Calculated properties

Crystal	Symmetry	Case	Method	Near-Fermi-level density of states (DOS, window half-width ≈ 0.4 eV) [states/eV per atom]
SrAg3Al2	P6/mmm	In substituting for Ag, 1 in 18	vdW-DF2	0.483